DFT results

crystal	space group	functional	energy of mixing from Ga5N3Se3 and Ga5N3S3 in the Pmm2 structure [meV/atom]
Ga5N3SeS2	Pmm2	r²SCAN	-10.97